First-principles data

Crystal; Space group; Functional; Mean Br-site bond distance (CN = 6) [Å]
monoclinic Rb2KTlBr4; P2/m; HSE06 hybrid DFT; 3.423
monoclinic CsTlIn2Br4; P2/m; r2SCAN meta-GGA; 3.413